Computed values

| Compound | System | Functional | H vacancy migration barrier along the lowest-energy path (machine-learning potential) [eV] |
|---|---|---|---|
| cubic perovskite rubidium calcium hydride | ion: H, by: vacancy, directions: 1 | a learned potential (on structures that it relaxed and DFT didn't) | 0.30 |